Calculations on orthorhombic copper molybdate (CuMoO₄) (Cmcm) (+0.8% axial strain in the [100] direction) with HSE06 yield a computed bandgap of 3.5 eV.
Calculations on hexagonal Ti₄InCN₂ (P6̄m2) with SCAN (remark: doubtful: it includes the strain energy of another functional's geometry) yield a heat of formation of -1.3 eV per atom.
With HSE06, we obtain for cubic Cs₂NaZnF₆ (Fm3̄m) (-0.5% biaxial strain parallel to (111)) a volume per atom of 17 Å^3/atom.
With rSCAN, we obtain for tetragonal LaZrPd₆ (P4/mmm) (+1.5% axial strain in the [100] direction) a DOS within ~0.2 eV of E_F of 0.184 states/eV per atom.
Calculations on trigonal Al₄NP₂Sb (P3m1) with PBEsol yield a DOS within ~0.2 eV of E_F of 0.147 states/eV per atom.
With HSE06, we obtain for cubic Pb₂ZrTaO₆ (Fm3̄m) a DOS within ~0.2 eV of E_F of 0.394 states/eV per atom, a Hill shear modulus of 30.82 GPa, an aggregate Young's modulus Y (VRH) of 87.67 GPa, a C11 of 341.9 GPa, a C12 of 110.1 GPa and a C44 of 6.94 GPa.
Calculations on rhombohedral Mo₃Rh₂Cu₃ (R32) with PBEsol yield a heat of formation of 0.2 eV per atom.
With HLE17, we obtain for hexagonal V₃N (P6̄m2) a DOS within ~0.2 eV of E_F of 1.148 states/eV per atom and a Fermi-surface average of v_F of 2.201 10⁵ m/s.